Calculated properties

* α-As2Te3 [C2/m], interstitial Co: r2SCAN+rVV10 (remark: this charge state isn't settled) distance from the Co atom to its nearest neighbour, As (charge +3) 2.35 Å, distance from the Co atom to its nearest neighbour, As (charge +2) 2.34 Å, distance from the Co atom to its nearest neighbour, As (charge 0) 2.35 Å, distance from the Co atom to its nearest neighbour, As (charge -1) 2.22 Å